At the HSE06 level, BaNi4Au8 [I4/mmm] shows an electronic DOS in a window of about ±0.4 eV centered on the Fermi energy of 0.388 states/eV per atom.